{"formula": "BaMgBiH", "sg": "P4/nmm", "xc": "PBEsol", "E_form [eV/atom]": -0.67}
{"formula": "RaSr2Se3", "sg": "P-3m1", "case": "-1% biaxial strain in the (11-20) plane", "xc": "PBEsol", "frequency of the lowest Γ-point optical mode (negative values denote imaginary frequencies) [cm⁻¹]": 59.30, "one-third of the trace of the high-frequency dielectric tensor": 5.477, "static refractive index n(0) averaged over directions": 2.340}
{"formula": "La4Si3GeO14", "sg": "Pm", "case": "on the lattice of Y4Si3GeO14", "xc": "DD-r2SCANH", "computed band gap Eg [eV]": 7.88}
{"formula": "MnFe5P", "sg": "P4/mmm", "xc": "AM05", "remark": "doubtful: it includes the strain energy of another functional's geometry", "E_form [eV/atom]": -0.18}
{"formula": "SnPtS3Te", "sg": "P3m1", "xc": "HSE06+D3(BJ)", "remark": "without LO-TO splitting", "ω_max(Γ) [cm⁻¹]": 344}
{"formula": "SrAu5", "sg": "F-43m", "xc": "HSE06", "frequency of the lowest Γ-point optical mode (negative values denote imaginary frequencies) [cm⁻¹]": 36.30}
{"formula": "Ba2SnSbO6", "sg": "Fm-3m", "xc": "vdW-DF-cx", "E_form [eV/atom]": -2.27}
{"formula": "Rh2ZnGa", "sg": "P4/mmm", "xc": "HSE06", "computed band gap Eg [eV]": 0.00}